Q: What does r²SCAN+rVV10 give for wurtzite GaN with Sr on 8.33% of the cation sites and Ti on 8.33% of the cation sites (stress-free, one quasi-random Ga40Sr4Ti4N48 cell, uniform polarization reversal through the layered hexagonal structure) (remark: not checked against measurements)?
A: The transition-state energy for polarization switching, relative to the initial polar state is 395.4 meV per formula unit, the end-point energy difference of the switching path (final minus initial) at fixed dopant arrangement is 14.2 meV per formula unit and the P_s along c (ΔP/2) is 126.9 μC cm⁻².

Q: What does HSE06 + one-dimensional multiphonon theory give for C_{i} in monoclinic HfO2 (net magnetization 1 μB (q = -3), 0 μB (q = -4), metastable geometry for q = -4) (remark: one charge is never the lowest (negative U); the same atoms are lower as another defect; the repulsion is overstated; such values missed their lab check badly, and real capture can be far faster)?
A: The direct non-radiative multiphonon capture cross-section for electrons at room temperature, defect initially in charge state -3 is 3.9e-20 cm², the direct non-radiative multiphonon capture cross-section for electrons at 150 K, defect initially in charge state -3 is 1.1e-21 cm², the direct non-radiative multiphonon capture cross-section for electrons at 450 K, defect initially in charge state -3 is 1.9e-19 cm², the C_n (300 K, direct multiphonon capture, defect charge q = -3 before capture) is 3.7e-13 cm³/s and the E_a of the electron capture cross section around 300 K, defect initially in charge state -3 is 0.11 eV.

Q: What does HSE06 ΔSCF on r²SCAN geometries give for Mg on Zr's site next to a vacancy of O in monoclinic ZrO2 in P21/c (charge 0, on the O site with 3 Zr at 2.05 to 2.16 Å, atom: Zr with 6 O at 2.04 to 2.23 Å, 2.3 Å from the defect) (remark: such values missed their lab check, which had only other elements)?
A: The Zr 3d core-level binding energy shift from the defect-free crystal is 0.25 eV.

Task: estimate the r²SCAN+rVV10 result for a C atom (bonded to 2 F and C, and to Si of the surface; one of 2 alike) of intact adsorbed hexafluorobutadiene on adsorbate-free Si(100) with buckled Si-Si dimers in a p(2×2) arrangement (θ = 0.85 nm⁻²).
Answer: smallest bond length d(C–F) 1.36 angstrom, max. C-F bond distance 1.39 angstrom, bonded C–C distance 1.57 angstrom, length of the C-Si bond to the substrate 1.97 angstrom and z coordinate relative to the highest non-hydrogen atom of the slab without adsorbate 1.3 angstrom

Q: What does optB88-vdW//rev-vdW-DF2 give for CHNH2(ads) → CNH2(ads) + H(ads) on Al-terminated Al3Ti(110) (remark: the same calculation in rev-vdW-DF2 missed its lab check)?
A: The transition-state energy relative to the adsorbed reactant is 0.63 eV.

Q: What does optB86b-vdW on r²SCAN geometries give for a neutral Ti vacancy in Ti2N in P42/mnm (rich limits set by the pure elements or spontaneous vacancies, ignoring other compounds) (remark: not checked against measurements)?
A: The Ti-rich formation energy is 3.94 eV and the N-rich formation energy is 1.76 eV.

Q: What does LAK on r²SCAN geometries give for an In atom (neighbours O at 2.11, 2.13, 2.18, 2.22, 2.25 and 2.33 Å; nearest metal Zn at 2.98 Å; 5.38 Å from the defect) at an O vacancy (charge +1; the missing O was bonded to 1 In and 2 Zn; nearest metals Zn at 1.7 Å, Zn at 1.9 Å, In at 2.4 Å, In at 3.4 Å and Zn at 3.6 Å) in amorphous In-Zn mixed oxide with a molar In-to-Zn ratio of 1:1 (remark: a learned potential made the glass; it may ionize in a larger cell; this form is never the stable one in HSE06)?
A: The integrated s spin density within the atom's PAW sphere is 0.003 electrons, the α minus β p-electron population in the atom's PAW sphere is 0.002 electrons and the on-site d spin population (PAW sphere) is 0.001 electrons.

Q: What does PBE0-D3(BJ)/SMD//B3LYP-D4 give for the aqueous cleavage of the Si-O bond of SiF-O at a corner of the cage Si4O6, whose other corners bear H (a cluster model of SiO2) by H3PO4 (microsolvated by 3 extra waters, 1 mol/L etchant, associative route) (remark: this method missed its lab check; in ωB97M-V/SMD it lies below a neighboring minimum, so is no barrier from that side)?
A: The Gibbs free energy change at 25 °C from the isolated reactants to the third transition state (transfer of hydrogen) is 18.5 kJ mol⁻¹.

Q: What does LDA give for a (001)-oriented SrTiO3/BaZrO3 perovskite superlattice (alternating 2 and 2 cation planes, zero stress) (remark: not checked against measurements)?
A: The E_form from 0.5 perovskite-type SrTiO3 and 0.5 perovskite-type BaZrO3 is 137.5 meV per formula unit.

Q: What does rev-vdW-DF2 with HSE06 band edges give for Hf_{Mo} in 3R-MoS2 in R3m, #160 (using elemental reference phases for the atomic chemical potentials) (remark: not checked against measurements)?
A: The midgap formation energy is -0.98 eV and the equilibrium charge state for a mid-gap Fermi level is -2 e.

Task: estimate the r²SCAN+rVV10 result for the reaction P-O + H2 → P-H + H-O of one molecule with one P-O bond in phosphosilicate glass with one P to eight Si (modelled as Si32P4O74) (at one 1.55 Å bond picked for a low transition state, with the attacked P bonded to 4 O, and the leaving O to 1 P and 1 Si at an angle of 147° to the bond, in the product) (remark: the glass is a bond-switching model).
Answer: r(P_attacked–O_leaving) 2.79 angstrom, P(attacked)–H(attacking, from the molecule) distance 1.38 angstrom, distance between the attacking H of the molecule and the transferred H 2.80 angstrom and O(leaving)–H(transferred) distance 0.97 angstrom

Q: What does B2GP-PLYP-D3(BJ)//ωB97X-D3(BJ) give for dissociative electron ionisation of an isolated TaH2Cl2 molecule giving neutral TaHCl2, H⁺ and 2 outgoing electrons (remark: not checked against measurements)?
A: The 0 K thermochemical threshold energy is 16.52 eV.

Task: estimate the rev-vdW-DF2 result for Mo in place of one Ir atom 1.8 Å below the Ir(100) surface (remark: the real surface reconstructs, unlike this one).
Answer: vertical offset of Mo above the highest atoms of the clean substrate -1.75 angstrom, Mo displacement from the ideal lattice site 0.07 angstrom, distance from the molybdenum atom to its nearest iridium neighbor 2.61 angstrom, net Bader charge of Mo 1.13 e and Δr_max (host atoms) 0.02 angstrom

Q: What does LAK on r²SCAN geometries give for an O atom (bonded to 2 Ga and 1 Zn; 2.73 Å from the defect) at interstitial H (charge +1; as a hydroxyl; nearest metals Zn at 2.4 Å, Ga at 2.4 Å, Ga at 2.5 Å, Ga at 2.5 Å and Zn at 2.6 Å) in amorphous In-Ga-Zn-O (In:Ga:Zn = 1:3:6) (remark: such values missed their lab check; a learned potential made the glass; includes a lasting rearrangement of the glass)?
A: The C_Q (e²qQ/h) of ¹⁷O is 4.22 MHz.

Task: estimate the ωB97M-V//ωB97X-D3(BJ) result for dissociative electron attachment to gas-phase CH2=CHCN giving H⁻ + CH2CCN (parent molecule: acrylonitrile) (remark: not checked against measurements).
Answer: 0 K thermochemical threshold energy 3.73 eV

Task: estimate the r²SCAN+rVV10 result for a freestanding Hf0.5Zr0.5O2 membrane with (011) faces and 6 cation layers, derived from the polar oIII polymorph (Pca2_1) (polar c axis, layer-by-layer Hf/Zr ordering, no adsorbates) (remark: not checked against measurements; it may have no barrier to the lower form; only metastable).
Answer: average bond length of 2-fold coordinated O at the negative polar surface 2.00 angstrom, average Bader charge of O bonded to 2 cations at the negative polar face -1.24 e, average bond length of 3-fold coordinated O at the negative polar surface 2.12 angstrom and average Bader charge of O bonded to 3 cations at the negative polar face -1.31 e

Task: estimate the r2SCAN result for B bound to the Si vacancy in orthorhombic RhSi in Pnma, #62 (B coordination: 6 Rh + 2 Si, vacancy E_f included, reference states: α-B (rhombohedral) and pure Si) (remark: not checked against measurements).
Answer: solution energy without ZPE correction 2.03 eV

Q: What does PBEsol ΔSCF on HSE06 geometries give for a Ga atom (bonded to 4 N at 1.94 to 1.95 Å; 6.1 Å into the GaN from the interface at the Ga face (0001) of GaN) in a stack of HfO2/GaN(0001) (remark: atoms' shifts narrowly missed their lab check; one small model of the interface)?
A: The Ga 2p binding energy shift relative to the average inside the GaN layer is 0.00 eV, the ΔE_B(Ga 2p, initial state) relative to the GaN interior mean is 0.00 eV and the final-state contribution to the Ga 2p core-level shift relative to the mean line inside the GaN is 0.00 eV.

Q: What does r²SCAN with a full core hole give for an O atom (of a hydroxyl; neighbours In at 2.11 Å (which has 5 O), Zn at 2.17 Å (4 O), Zn at 2.19 Å (4 O); H at 0.973 Å; 0.97 Å from the defect) at interstitial H (charge +1; as a hydroxyl; nearest metals In at 2.6 Å, Zn at 2.7 Å, Zn at 2.7 Å, Zn at 2.7 Å and Ga at 3.3 Å) in amorphous InGaZnO4 of low density (5.24 g/cm³) (1 eV broadening, energy scale calibrated to ZnO's measured peak) (remark: not checked against measurements; a learned potential made the glass)?
A: The σ_peak (O K-edge absorption, 1st of 2 peaks) is 1.56 Mb and the O K-edge absorption cross section at the 2nd of 2 peaks is 0.45 Mb.

Q: What does PBEsol give for wurtzite GaN with Zn on 8.33% of the cation sites and Hf on 8.33% of the cation sites ((0001) film at -2% biaxial strain, one quasi-random Ga40Zn4Hf4N48 cell) (remark: not checked against measurements)?
A: The static relative permittivity ε_r normal to c at constant strain is 10.29 and the κ_33 (static, fixed strain) is 12.29.

Q: What does HSE06 give for the Cl_{C}–V_{Si} center in 4H-SiC in P6_3mc, #186 (4H polytype, charge +1, spin 1, on the hexagonal site of Si and the quasi-cubic site of C, about Cs symmetry, nucleus: Si with 4 C at 1.82 to 1.91 Å, 4.52 Å from the atom with the most spin)?
A: The ∫(ρ↑ − ρ↓) dV over the atom's Voronoi cell is 0.015 electrons, the PAW-sphere s spin population of the atom is -0.002 electrons, the net p-electron spin within the atom's projector augmented-wave sphere is -0.002 electrons and the integrated d spin density inside the atomic PAW sphere is 0.009 electrons.

Task: estimate the PBEsol ΔSCF on r²SCAN+rVV10 geometries result for an Al atom (bonded to 3 C, and to O of the surface) of intact adsorbed AlEt3 on a-Al2O3 with OH coverage of 7.2 nm⁻² (θ = 0.90 nm⁻²) (remark: its lab check passed, but had no case like this; one small patch, and a learned potential made the glass; the surface is metastable, as it has a lower form; its calibration, in a metal, may not carry over).
Answer: BE(Al 2p3/2) relative to E_vac of the surface prior to adsorption (single-line experimental calibration) 76.77 eV

Task: estimate the RPBE result for Al_Sc substitutional defect at the coincidence-site interface of Al3Sc(111) and Ta-terminated WC-structured TaN(0001) (Γ = 1/0.87 nm⁻² (antisite atoms), 1:4 surface-cell registry, azimuthal rotation 0°, TaN strained -1.6% and -1.6%) (remark: the same calculation in r2SCAN missed its lab check; an idealized interface, with no sites tried inside the TaN; the conductor would break within itself first).
Answer: negative of the Rice–Wang embrittling potency for an antisite atom on the TaN fracture surface 0.58 eV

Q: What does transition-state theory on HSE06-D3(BJ)//r²SCAN+rVV10 give for the reaction [C7H17NO2Si]H* + Ru(EtCp)2 → [C7H17NO2Si]Ru(EtCp)* + EtCpH (Ru(EtCp)2 = bis(ethylcyclopentadienyl)ruthenium) at a full inhibitor layer of (3-aminopropyl)triethoxysilane (bound by APTES + H* → SiC7H18NO2* + C2H6O; 1.4 per nm²) on amorphous SiO2 with 4.1×10¹⁴ OH/cm² (1.45 nm² slab cell, gas phase at 10 Pa) (remark: not checked against measurements; an unconfirmed saddle; one patch of a glass that a learned potential made; the separated products may be too high; the slab has a lower form; with estimated vibrations)?
A: The log10 of the net rate per site in s⁻¹ at 150 °C, ignoring competing reactions is -29.2, the log10 of the net rate per site in s⁻¹ at 250 °C, ignoring competing reactions is -23.4 and the log10 of the net rate per site in s⁻¹ at 350 °C, ignoring competing reactions is -19.7.

Q: What does LAK + Boltzmann transport with a constant mean free path give for hexagonal Zr5Sn3 in P6_3/mcm, #193 (r2SCAN-optimized geometry) (remark: the same calculation in r2SCAN missed its lab check; a component's sign depends on the scattering that is assumed)?
A: The ordinary low-field Hall coefficient R_H for B ∥ a at 295 K (negative for electrons) is -0.558 ×10⁻¹⁰ m³/C, the weak-field ordinary Hall constant at 295 K for a c-axis field (positive if hole-like) is 9.20 ×10⁻¹⁰ m³/C and the low-field ordinary Hall constant at 295 K, averaged over field directions (positive if hole-like) is 2.69 ×10⁻¹⁰ m³/C.

Q: What does HSE06 give for P_{N} in beta-Si3N4 (charge -1, spin 1/2, on the N site with 3 Si at a mean 1.74 Å, about C1 symmetry, nucleus: Si with 4 N at 1.71 to 1.73 Å, 4.77 Å from the atom with the most spin) (remark: this charge is never the stable one; the isotropic part lacks core polarization)?
A: The ²⁹Si A-tensor principal component of least magnitude is -68.5 MHz, the intermediate-magnitude principal value of the ²⁹Si hyperfine tensor is -68.7 MHz and the largest-magnitude principal value of the ²⁹Si hyperfine tensor is -78.9 MHz.

Q: What does r²SCAN-D4//ωB97X-D3(BJ) give for the SH-loss channel giving rearranged [Zr(SH)3]⁻ in gas-phase DEA to Zr(SH)4 (remark: not checked against measurements)?
A: The 0 K thermochemical threshold energy is 0.53 eV.

Task: estimate the r²SCAN on r²SCAN+rVV10 geometries result for a Si atom (in C3H9Si; bonded to 3 C, and to N of the surface) of the adsorbed product of the step N-H* + SiMe3(NMe2) → N-SiMe3* + HNMe2 on TiN(111) slab capped by a complete layer of NH in place of the next N plane (θ = 1.08 nm⁻²) (remark: an idealized termination; the product may have lower forms).
Answer: initial-state Bader charge of Si (no core hole) 2.85 e

Task: estimate the r²SCAN-D4/SMD//B3LYP-D4 result for the aqueous cleavage of the Ge-O bond of GeCl3-OGeH3 (a cluster model of GeO2) by F⁻ (3 further explicit waters, etchant at 1 mol/L, associative path) (remark: this method missed its lab check).
Answer: relative Gibbs energy of TS4 (Ge-O bond breaking, 25 °C, separated reactants set to zero) 13.0 kJ mol⁻¹ and relative free energy of the product complex (PC) at 25 °C, with the sum of the isolated reactants set to zero -8.1 kJ mol⁻¹

Q: What does r²SCAN + T-matrix and Boltzmann transport give for Y_{Al} in B3 AlP (electrically neutral) (remark: this method missed its lab check)?
A: The defect concentration for a 10% reduction in lattice thermal conductivity at room temperature is 2.1e+18 per cm³ and the defect concentration for a 50% reduction in lattice thermal conductivity at room temperature is 5.7e+19 per cm³.

Task: estimate the r²SCAN-D4//ωB97X-D3(BJ) result for the gas-phase dissociative ionization e⁻ + Nb(NMe2)2 → Nb(NMe2)⁺ + NMe2 + 2 e⁻ (remark: not checked against measurements).
Answer: 0 K thermochemical threshold energy 9.49 eV

Q: What does DD-PBE0 on r²SCAN geometries give for a single interstitial K atom in a-Si3N4 (ε_F = E_g/2, referenced to the VBM) (remark: not checked against measurements; a learned potential made the glass; the guest binds to a flaw of the glass in some cells)?
A: The preferred charge state is 1 e.